r2SCAN gives IrCo (R3m) (remark: not the ground state) a DOS within ~0.4 eV of E_F of 1.052 states/eV per atom, a spin polarization near the Fermi level of -34.58 % and a largest on-site spin moment of 2.023 Bohr magnetons.
r2SCAN predicts that Ni16CrIn15 (No. 225) has a DOS within ~0.4 eV of E_F of 0.483 states/eV per atom, a spin polarization near the Fermi level of -3.59 % and a largest on-site spin moment of 3.581 Bohr magnetons.
WC gives the (010) surface of CaPtGa2 (Cmcm) (5.0 Å film) (remark: doubtful) a DOS within ~0.2 eV of E_F of 0.769 states/eV per atom.
HISS predicts that Se substituting for Ga in zinc-blende GaN (F-43m) (1 in 16) has a calculated largest spacing between adjacent energy levels near the Fermi level of 1.772 eV, a calculated gap between the highest occupied and lowest unoccupied levels of 1.772 eV, a total magnetic moment per cell of 1 Bohr magnetons and a largest on-site spin moment of 0.501 Bohr magnetons. Experimentally, undoped GaN (zincblende, F-43m) has a band gap of 3.3 eV (0 K).